First-principles data

At the r2SCAN+rVV10 on rescaled rev-vdW-DF2 geometries level, subsurface interstitial O under the Al-terminated NiAl(100) surface (the most weakly bound atom of an adsorbed layer of 4.5 O atoms/nm² (3 per cell), with the others left on the surface, most stable site 2.15 to 4.3 Å deep) (remark: the same calculation in rev-vdW-DF2 missed its lab check on pure metals; the layer reconstructs the surface, and other reconstructions may be lower; metastable, as a structure with a displaced host atom lies lower) shows a ΔE relative to on-surface O of 3.32 eV.

At the r2SCAN level, vacancy-assisted Ir migration in ZrSi₂ in Cmcm (Zr-site substitution with a V_Zr partner, c < a < b setting) (remark: not checked against measurements; an upper bound; activation energies built on it missed their lab check) shows an Em along [100] of 3.81 eV, an upper bound on Em for in-plane migration in (010) of 4.08 eV and a highest transition-state energy among the impurity hops, referenced to the ground-state impurity–vacancy complex of 2.21 eV.

According to harmonic transition-state theory on rev-vdW-DF2, the reaction Sc(Me-amd)Cp2* → Sc(cyclo[CCHCHCHCH])(Me-amd)(Cp)* + H* on Al/Sc-terminated Al3Sc(111) precovered with 2.5 CH3CH(CH2)CH3 per nm² (2.03 nm² cell, Me-amd: N,N'-dimethylacetamidinate) (remark: this method missed its lab check on clean surfaces' barriers; any barrier to entering the layer is left out; may be too fast, as any rise to the separated fragments isn't counted) has a log10 of the reactive sticking coefficient at 300 °C, neglecting site blocking by the layer of -5.2.

According to rev-vdW-DF2, the reaction SiBrCl2* → SiCl2* + Br* on Mo/Si-terminated tetragonal MoSi2(110) has a Si–Br distance in the transition state, breaking bond of 3.04 angstrom, an imaginary frequency of the transition state (magnitude, rigid slab) of 40 1/cm, a net charge on the adsorbate at the saddle point (Bader partitioning) of -0.57 e and a ZPE correction to Ea,fwd of 0.00 eV.

According to r2SCAN+rVV10, the reaction Si-Si + HCl → Si-Cl + H-Si of one molecule with one Si-Si bond in amorphous hydrogenated silicon with 10 at.% hydrogen content (simulated as H₁₂Si₁₀₈) (at one 2.29 Å bond picked as typical, with the attacked Si bonded to 1 H and 3 Si, and the leaving Si to 4 Si at angles of 103°, 113° and 123° to the bond, at the transition state) (remark: a learned potential made the glass; the attacked bond doesn't fully break) has an atoms-in-molecules (AIM) charge on the Si undergoing attack of 0.38 e, a Bader charge q(Si) of the leaving atom of -0.09 e, a Bader charge on the Cl atom of the molecule of -0.55 e and a Bader charge on the transferred H atom of -0.23 e.

According to ωB97X-D3(BJ), gaseous RuCl3I (remark: a ground state's spin is unsure) has a total dipole moment of 0.63 D.

According to PBE0-D3(BJ)//ωB97X-D3(BJ), the gas-phase ion-pair formation e⁻ + W(CO)4(NCMe) → W(CO)4⁻ + MeCN⁺ + e⁻ (NCMe: acetonitrile) (remark: not checked against measurements) has a thermochemical threshold at 0 K of 11.44 eV.

At the LAK on r2SCAN geometries level, an O atom (bonded to 1 In and 2 Ga; to 2 In and 2 Ga without the defect; 3.65 Å from the defect) at an O vacancy holding two H (charge +2; as one H on metal and a hydroxyl; the missing O was bonded to 3 In and 1 Ga; nearest metals Ga at 2.0 Å, In at 2.1 Å, In at 2.2 Å, In at 2.4 Å and In at 3.6 Å) in amorphous InGaO_x (In/Ga = 3/1) (remark: such values missed their lab check; a learned potential made the glass; the sign means little, as η is near 1) shows a C_Q(¹⁷O) of 4.09 MHz.

According to r2SCAN, S on O's site next to interstitial H in monoclinic HfO2 in P21/c (on the O site with 3 Hf neighbours at a mean 2.08 Å, net spin 1 μB at charge +2 and 0 μB at charge +1) (remark: it has rearranged away from the named sites; one charge is never the lowest (negative U); such energies were too low in their lab check) has a vertical emission energy for radiative capture of an electron by the defect in charge state +2 of 2.65 eV.

At the rev-vdW-DF2 level, an ordered monolayer of the amine C6H7N (R-NH2 → RNH2*, R = phenyl) on pristine Rh(111) (coverage 4.02 molecules nm⁻², 2 per surface cell) (remark: not checked against measurements) shows an energy of reaction per attached molecule starting from the unfunctionalised substrate and the gas (negative if downhill) of -1.16 eV, a grafting energy per unit area from the vapour onto the ungrafted surface (negative = favourable) of -4.7 eV/nm² and a bare-substrate work function of 5.45 eV.

According to TASK, V_N near the SiO₂/Al₀.₂₅Ga₀.₇₅N interface on the polar faces of Al₀.₂₅Ga₀.₇₅N (5.8 Å deep in Al₀.₂₅Ga₀.₇₅N from interface 2, the N-polar (000-1) face of Al₀.₂₅Ga₀.₇₅N in contact with SiO₂, coordinated by 2 Al and 2 Ga) (remark: one site in one model; shallow levels aren't counted; includes a wider rearrangement of the stack) has a q(EF = E_VBM), Al₀.₂₅Ga₀.₇₅N of 3 e and a stable charge state for the Fermi level at the Al₀.₂₅Ga₀.₇₅N conduction band minimum of -1 e.

According to HSE06, Co substituting for Pd in freestanding pentagonal-structured monolayer PdS₂ (remark: a hybrid suits the metal reservoir poorly; not checked against measurements) has a formation energy when neutral (from hcp Co and fcc Pd) of 0.22 eV.

At the optB86b-vdW on r2SCAN geometries level, Au diffusing interstitially in ZrB₂ in P6/mmm (remark: not checked against measurements; a lower path may be missing) shows an activation energy for migration within the (001) plane of 4.74 eV, an upper-bound activation energy for migration in three dimensions of 4.92 eV and a migration barrier for purely interstitial diffusion, without occupying a host lattice site of 0.35 eV.

According to RPBE ΔSCF on r2SCAN+rVV10 geometries, a surface Ti atom (bonded to H and 5 N, and to B of the adsorbate; 0.1 Å below the adsorbate-free surface's top heavy atom; one of 2 alike) beside intact adsorbed BH3 on clean TiN(100) (0.86 nm⁻² coverage) (remark: its lab check passed, but had no case like this) has a Ti 2p3/2 core-level shift with respect to the substrate line of 0.07 eV.

According to r2SCAN, a Zn atom (bonded to 5 O; 2.78 Å from the defect) at interstitial H (charge +1; as a hydroxyl; nearest metals Zn at 2.4 Å, Zn at 2.5 Å, Zn at 2.5 Å, Zn at 2.6 Å and Zn at 2.8 Å) in amorphous GaZnO_x (Ga/Zn = 1/5) (remark: such values missed their lab check; a learned potential made the glass; includes a lasting rearrangement of the glass) has a zinc-67 quadrupolar coupling C_Q of 24.8 MHz and an electric field gradient asymmetry parameter of 0.61.

According to optB88-vdW//rev-vdW-DF2, the reaction CCHCHCHCO* → CHCHCHC* + CO* on Ir(100) (remark: not checked against measurements) has an energy of reaction with all species adsorbed separately of -1.02 eV.

According to DD-PBE0 on HSE06 geometries, Ca on Zr's site in monoclinic ZrO2 in P21/c (charge -1, spin 1/2, about C1 symmetry, nucleus: Zr with 7 O at 2.03 to 2.31 Å, 4.55 Å from the atom with the most spin) (remark: this charge is never the stable one; the isotropic part lacks core polarization) has an axial hyperfine parameter b of ⁹¹Zr (defined by A∥ = a + 2b) of -0.42 MHz.

At the r2SCAN level, an O atom (bonded to 1 In and 2 Ga; 2.60 Å from the defect) at interstitial H (charge -1; as H on metal; nearest metals In at 1.8 Å, In at 2.1 Å, In at 3.1 Å, Ga at 3.3 Å and Ga at 3.3 Å) in amorphous InGaO_x (In/Ga = 1/1) (remark: not checked against measurements; a learned potential made the glass; usually not the lowest form at this charge; includes a lasting rearrangement of the glass; without the cell's charged background, about 0.2 eV higher per unit of positive charge; with the core hole its sign may differ) shows an O 1s binding energy shift without final-state effects, relative to the O average in the defect-free film of -0.35 eV and a change in the atom's initial-state O 1s binding energy on introducing the defect of -0.10 eV.

According to TASK on r2SCAN geometries, BAs (space group F-43m) doped with 5.7×10²⁰ cm⁻³ Sn occupying 1.56% of the B sublattice (non-SOC calculation, ordered array of neutral impurities, host at its undoped r2SCAN lattice constants) (remark: not checked against measurements) has a band velocity at EF normalised to the undoped value after correction for band folding by the dopant array of 0.99, a Bloch character of the unfolded band at the Fermi energy of 73 %, a contribution of tin orbitals to the band on the Fermi surface (FS) of 5.7 % and a Fermi-surface band character from the original atom on the dopant site, before substitution of 0.7 %.

According to RPBE on rescaled r2SCAN geometries, a suspended 0.78 nm diameter [110]-oriented nanowire of W₂N in I4₁/amd (periodic W₁₆N₈ cell of 24 atoms, current parallel to the wire, at 300 K) (remark: not checked against measurements; partly reconstructed from the ideal cut; functionals differ widely on its moments; its moments gain little, and may vanish with more k-points) has a ballistic Landauer conductance of 1.56 G₀, an area-normalized ballistic conductance of 0.248 ×10¹⁵ S/m², a Sharvin conductance per unit area relative to the bulk value of 0.285, a σ/σ_bulk in the constant relaxation time approximation with τ = τ_bulk of 0.0959 and a majority-spin fraction of the ballistic conductance of 64 %.

At the r2SCAN with half a core hole level, a hydroxyl's O at interstitial H (charge +1) in amorphous Ga-Zn oxide (Ga:Zn = 2:1) (remark: such values missed their lab check; a learned potential made the glass; some sites include a lasting rearrangement of the glass) shows a mean O K-edge absorption onset over 32 sites (cross-section threshold 0.25 Mb, 1 eV broadening, calibrated to the measured ZnO peak) of 534.16 eV, a min E_onset of the O K edge (32 sites, σ_abs = 0.25 Mb, broadening 1 eV, aligned to exp. ZnO peak) of 533.42 eV, a maximum O K-edge absorption onset over 32 sites (cross-section threshold 0.25 Mb, 1 eV broadening, calibrated to the measured ZnO peak) of 534.89 eV, a 1σ spread in the O K-edge onset energy across 32 sites of 0.36 eV, a mean O K-edge absorption onset over the 12 sites bonded to 2 Ga (cross-section threshold 0.25 Mb, 1 eV broadening, calibrated to the measured ZnO peak) of 534.23 eV and an O K-edge XANES onset at 0.25 Mb (mean of the 10 sites with 1 Ga and 1 Zn nearest neighbours, broadened by 1 eV, energy scale aligned to the measured ZnO peak) of 534.01 eV.

According to r2SCAN, a Zn atom (bonded to 4 O; 2.95 Å from the defect) at interstitial H (charge -1; as a hydroxyl; nearest metals Zn at 2.5 Å, Zn at 2.6 Å, Zn at 2.6 Å, In at 2.7 Å and In at 2.8 Å) in amorphous In-Zn oxide (In:Zn = 2:1) (remark: not checked against measurements; a learned potential made the glass; it may ionize in a larger cell; metals trap two of the electrons, and in HSE06 such forms are almost never as stable as charge +1; without the cell's charged background, about 0.2 eV higher per unit of positive charge; with the core hole its sign may differ) has a Zn 1s binding energy shift without final-state effects, relative to the Zn average in the defect-free film of -0.19 eV and a change in the atom's initial-state Zn 1s binding energy on introducing the defect of -0.02 eV.

At the r2SCAN on r2SCAN+rVV10 geometries level, a Cl atom (bonded to W, and to 2 Mo of the surface) of intact adsorbed WOCl4 on pristine Mo(110) (0.89 nm⁻² coverage) (remark: partly dissociated, with a bond stretched by over 18%; at best metastable, as a reacted form is lower) shows a Bader charge on Cl in the ground state of -0.59 e, a Bader atomic charge q(Cl) in the core-hole final state, hole charge counted of -0.07 e and a Bader electrons gained by the adsorbate upon core-hole creation (overestimates the charge transfer) of 0.64.

At the PBEsol level, a lone Co atom adsorbed on Cu(110) with both in-plane lattice constants expanded by 1.5% (remark: the same calculation in r2SCAN+rVV10 missed its lab check on metal adatoms; the adatom is metastable, as it's lower once it enters or rearranges the surface) shows an adsorption energy referenced to the isolated gas-phase atom (negative if bound) of -4.142 eV.